First-principles data

Within r²SCAN, Li_i at the Si-terminated core of the 90° Shockley partial of a basal-plane dislocation in SiC (P6<sub>3</sub>mc, #186) (4H polytype, Burgers vector 1/3⟨1-100⟩, line along ⟨11-20⟩, glide plane (0001), core structure: glide set, with the single-period reconstruction, one defect per 12.3 Å of line) is found to have a nearest-neighbor distance of Li in bulk, q = +1 of 1.89 Å and a Löwdin charge of Li in the bulk, charge state +1 of 0.79 e.